orthorhombic Cu2MgSiS4 (space group Pmn21); DFT-r2SCAN; incompressibility: 80 GPa
hexagonal Sc3Zr3RhTe2 (space group P-62m); DFT-r2SCAN; interband contribution to ε_2 at 0.5 eV: 36; interband contribution to ε_2 at 0.75 eV: 40; interband contribution to ε_2 at 1 eV: 37; interband contribution to ε_2 at 1.25 eV: 34; interband contribution to ε_2 at 1.5 eV: 31; interband contribution to ε_2 at 2 eV: 20
tetragonal Sr5Cu2N4 (space group P4/ncc); DFT-r2SCAN; ΔE(VB1–VB2): 0.00 eV
orthorhombic Y6Ag5Zn (space group Cmmm); DFT-r2SCAN; Y 4d electron count per atom (filled states): 2.2; DOS-weighted average of E − E_F over occupied Y 4d states: -1.87 eV; Ag 4d electron count per atom (filled states): 9.7; DOS-weighted average of E − E_F over occupied Ag 4d states: -5.25 eV; Zn 3d electron count per atom (filled states): 9.9; DOS-weighted average of E − E_F over occupied Zn 3d states: -7.18 eV
cubic YZrW4 (space group F-43m); DFT-r2SCAN; volume-normalised absorption cross-section of a small spherical particle in water over 400–700 nm: 10 μm²/μm³; volume-normalised absorption cross-section of a small spherical particle in water over 700–1350 nm: 4.3 μm²/μm³
orthorhombic Ca2Cu2Si3 (space group Cmcm); DFT-r2SCAN; spectral reflectance R(λ) at 450 nm: 48 %; spectral reflectance R(λ) at 550 nm: 41 %; spectral reflectance R(λ) at 633 nm: 37 %; spectral reflectance R(λ) at 650 nm: 37 %
monoclinic La6PdIn3 (space group P21/m); DFT-r2SCAN; electronic density of states at the Fermi level N(E_F): 0.82 per eV per atom
monoclinic Y5PS5 (space group C2/m); DFT-r2SCAN; volume-normalised absorption cross-section of a small spherical particle in water over 400–700 nm: 7.1 μm²/μm³; volume-normalised absorption cross-section of a small spherical particle in water over 700–1350 nm: 28 μm²/μm³